rev-vdW-DF2 run on reaction CH₂C* + O* → CHC* + OH* on the Ir(100) surface (remark: this method missed its lab check; a stray imaginary mode, so a lower structure may lie near) finished: activation energy Ea (reference: reactants adsorbed separately) = 0.99 eV